| Compound | Space group | Theory | Result |
|---|---|---|---|
| PrZnSn | P6_3/mmc | DFT (r2SCAN) | 400–700 nm absorption cross section per volume of a sphere in water in the small-particle limit 13 μm²/μm³; 700–1350 nm absorption cross section per volume of a sphere in water in the small-particle limit 3.4 μm²/μm³ |
| Ca2Pd4GaAl3 | P-4m2 | DFT (r2SCAN) | bulk modulus B0 94 GPa |
| Y5Zn2Te2 | Cmce | r2SCAN+rVV10 | Y 4d PDOS at EF (states/eV/Y atom) 0.96; Zn 3d PDOS at EF (states/eV/Zn atom) 0.021; Te 5s PDOS at EF (states/eV/Te atom) 0.012; Te 5p PDOS at EF (states/eV/Te atom) 0.038 |
| ScHfZr4Si4 | P4/m | DFT (r2SCAN) | plasma frequency ωp 2.69 eV; Fermi-surface rms average of vF 2.93 ×10⁵ m/s; figure of merit ρ0λ 20.9 ×10⁻¹⁶ Ω m²; smallest intraband plasma frequency 2.41 eV; max. plasma freq. 3.18 eV; resistivity–mean free path product along the best axis 15.4 ×10⁻¹⁶ Ω m² |
| Mg11Mn2O13 | Immm | r2SCAN+U | Vzz(Mn) -2.28 ×10²¹ V/m²; electric field gradient asymmetry η at the manganese nucleus 0.86; magnitude of the Mn quadrupole coupling constant 18.2 MHz; highest pure quadrupole resonance frequency of manganese 4.93 MHz |
| LiGdNiPb | F-43m | DFT (r2SCAN) | energy above the convex hull 73 meV per atom; cohesive energy per atom 3.70 eV per atom; density ρ 9.74 g/cm³; formation energy with SOC -0.434 eV per atom |
| TiMnAl2 | P4/mmm | DFT (r2SCAN) | magnetic moment per atom 0.7 μB/atom |
| La3TaO7 | P-1 | r2SCAN shifted to the HSE06 gap | lowest photon energy with direct absorption coefficient α_dir ≥ 1 μm⁻¹ 5.54 eV; theoretical blueshift of the absorption onset from the bandgap 0.37 eV; lowest photon energy with direct absorption coefficient α_dir ≥ 10 μm⁻¹ 5.73 eV; direct optical absorption coefficient α at λ = 589 nm 0.00 per μm; theoretical maximum power conversion efficiency of a 0.5 μm thick solar cell from direct absorption 0.0 % |
| SrCuSi | P6_3/mmc | DFT (r2SCAN) | plasma frequency ωp 4.88 eV; Fermi-surface rms average of vF 5.67 ×10⁵ m/s; figure of merit ρ0λ 15.0 ×10⁻¹⁶ Ω m²; smallest intraband plasma frequency 1.02 eV; max. plasma freq. 5.93 eV; resistivity–mean free path product along the best axis 10.4 ×10⁻¹⁶ Ω m² |
| AuAsTe | Cm | r2SCAN+rVV10 | hyperbolic spectral bandwidth Δ(ħω) 0.00 eV; mean ε2 over 800–2500 nm (interband only, no Drude term) 41 |
| Sr2Pa(SH)S4 | Cmc2_1 | DFT (r2SCAN) | valence-band separation Ev1 − Ev2 0.00 eV |
| SrAl2Te4 | Cccm | r2SCAN+rVV10 | energy above the convex hull 0.0 meV per atom; cohesive energy per atom 3.78 eV per atom; density ρ 4.66 g/cm³; formation energy with SOC -0.988 eV per atom |